Calculated properties

When O7 Sb2 Si2 (No. 2) is calculated with r²SCAN, of the electrons alone, at long wavelengths, the linear birefringence is 0.133 and the refraction index is 1.845. We ran r²SCAN, of the electrons alone, at long wavelengths on Al1 O4 Ta1 (No. 12) and found that its linear birefringence is 0.087 and its refraction index is 1.911. We ran HSE06, of the electrons alone, at long wavelengths on Hf1 O8 Ta2 Zn1 (No. 3) and found that its linear birefringence is 0.099 and its refraction index is 2.086. When As2 Ba3 O8 (No. 166) is calculated with r²SCAN, of the electrons alone, at long wavelengths, the linear birefringence is 0.018 and the refraction index is 1.813. In experiments on Y2O3 (Ia-3), the refractive index is 1.92 (mean index). We ran r²SCAN, of the electrons alone, at long wavelengths on A-type Y₂O₃ (No. 164) and found that its linear birefringence is 0.050 and its refraction index is 2.028. We ran HSE06, of the electrons alone, at long wavelengths on CaMg2Al6O12 (P-6) and found that its linear birefringence is 0.011 and its refraction index is 1.771. We ran r²SCAN, of the electrons alone, at long wavelengths on B2 La1 O6 Sc1 (No. 11) and found that its linear birefringence is 0.118 and its refraction index is 1.943. Experiment gives MgAl2O4 (Fd-3m) a refractive index of 1.72 (spinel, visible light). When MgAl2O4 spinel (Fd-3m) is calculated with HSE06, of the electrons alone, at long wavelengths, the linear birefringence is 0.000 and the refraction index is 1.693. When NdInO₃ perovskite is calculated with r²SCAN, of the electrons alone, at long wavelengths, the linear birefringence is 0.051 and the refraction index is 2.098. As measured, Al2O3 (R-3c) has a size of the birefringence of 0.008 (sapphire, single crystal, at 1053 nm) and a refractive index of 1.765 (α (corundum), at 589 nm, single value). When corundum (Al₂O₃) is calculated with r²SCAN, of the electrons alone, at long wavelengths, the linear birefringence is 0.009 and the refraction index is 1.749. We ran r²SCAN+U, of the electrons alone, at long wavelengths on Ca3 Mo1 O6 (No. 146) and found that its linear birefringence is 0.020 and its refraction index is 2.033. As measured, YAlO3 (Pnma) has a size of the birefringence of 0.017 (single crystal, at 589 nm). As measured, YAlO3 (perovskite) has a refractive index of 1.94 (emission peak 347 nm). We ran r²SCAN, of the electrons alone, at long wavelengths on YAlO3 (Pbcm) and found that its linear birefringence is 0.030 and its refraction index is 1.975. When Ca2 Hf1 O6 Zr1 (No. 146) is calculated with r²SCAN, of the electrons alone, at long wavelengths, the linear birefringence is 0.035 and the refraction index is 2.017. When monoclinic LaTaO₄ is calculated with r²SCAN, of the electrons alone, at long wavelengths, the linear birefringence is 0.051 and the refraction index is 2.174. When Au2 Ba4 O6 W1 (No. 164) is calculated with r²SCAN, of the electrons alone, at long wavelengths, the linear birefringence is 0.060 and the refraction index is 2.077. We ran r²SCAN, of the electrons alone, at long wavelengths on O4 Sn1 W1 (No. 14) and found that its linear birefringence is 0.139 and its refraction index is 2.305. When Ca3WO6 (R3) is calculated with HSE06, of the electrons alone, at long wavelengths, the linear birefringence is 0.023 and the refraction index is 1.907. We ran r²SCAN, of the electrons alone, at long wavelengths on NdSm2Ta3O12 (C2/c) and found that its linear birefringence is 0.109 and its refraction index is 2.074. We ran r²SCAN, of the electrons alone, at long wavelengths on La3InO6 (Cmc21) and found that its linear birefringence is 0.060 and its refraction index is 2.051. When As1 La1 O4 (No. 141) is calculated with HSE06, of the electrons alone, at long wavelengths, the linear birefringence is 0.106 and the refraction index is 1.789. When Ba3 Mo2 O9 (No. 167) is calculated with r²SCAN+U, of the electrons alone, at long wavelengths, the linear birefringence is 0.018 and the refraction index is 2.027. When Mg2 O6 Ta1 Y1 (No. 7) is calculated with r²SCAN, of the electrons alone, at long wavelengths, the linear birefringence is 0.037 and the refraction index is 1.991. We ran HSE06, of the electrons alone, at long wavelengths on monoclinic Sr₂CaWO₆ and found that its linear birefringence is 0.017 and its refraction index is 1.941. We ran HSE06, of the electrons alone, at long wavelengths on Sr2ZrSnSi2O10 (P21/c) and found that its linear birefringence is 0.046 and its refraction index is 1.782. In experiments on BaO2 (I4/mmm), the refractive index is 1.775 (at 589 nm, middle principal value). We ran r²SCAN, of the electrons alone, at long wavelengths on tetragonal BaO₂ (No. 139) and found that its linear birefringence is 0.069 and its refraction index is 1.832. When Ag2 Ba3 O5 Te2 Y2 (No. 36) is calculated with r²SCAN, of the electrons alone, at long wavelengths, the linear birefringence is 0.083 and the refraction index is 2.359. When BeSn2Si2O7 (P-421m) is calculated with r²SCAN, of the electrons alone, at long wavelengths, the linear birefringence is 0.052 and the refraction index is 1.997. We ran r²SCAN, of the electrons alone, at long wavelengths on Hf3 O8 Sn1 (No. 2) and found that its linear birefringence is 0.086 and its refraction index is 2.120. We ran r²SCAN, of the electrons alone, at long wavelengths on Mg1 O6 Y2 Zr1 (No. 14) and found that its linear birefringence is 0.059 and its refraction index is 2.023. We ran r²SCAN, of the electrons alone, at long wavelengths on Al1 Ge2 Hf3 La1 O18 Sr5 (No. 5) and found that its linear birefringence is 0.017 and its refraction index is 2.018. When Ge1 Mg1 Nd2 O6 (No. 14) is calculated with HSE06, of the electrons alone, at long wavelengths, the linear birefringence is 0.036 and the refraction index is 1.998. We ran HSE06, of the electrons alone, at long wavelengths on Y2WO6 (P212121) and found that its linear birefringence is 0.028 and its refraction index is 2.010.